amorphous Ta2O5 with 4.7×10¹⁴ OH/cm², reaction O-H* + O-Zr(C5H5)(NMe2)2* → (O)2Zr(C5H5)(NMe2)* + HNMe2 (later ligand exchange; following O-H* + ZrCp(NMe2)3 → O-Zr(C5H5)(NMe2)2* + HNMe2; the grafted Zr is bonded to one O of the surface; one surface proton has also moved), surface supercell of 1.27 nm² by r2SCAN+rVV10 (remark: one patch of a glass that a learned potential made; the starting surface has a lower form) => length of the new Zr-O bond in the product 2.13 Å